First-principles data

ordered In0.625Ga0.125Al0.25P [Amm2] | PET-OMat-S (machine-learned potential) | B0: 66 GPa
Zn2HfGeO6 [R3], niobium on the germanium site, substituted fraction x = 1/4 | PBEsol+U | computed largest energy gap near the Fermi level: 3.143 eV | computed energy of the lowest unoccupied state relative to the highest occupied state: 0.000 eV